{"formula": "SrPdIn", "sg": "Pnma", "case": "Cd at the Pd position (CdPd), 1 out of 8", "xc": "PET-OMat-S (machine-learned potential)", "substitution energy E_sub [eV]": 1.0}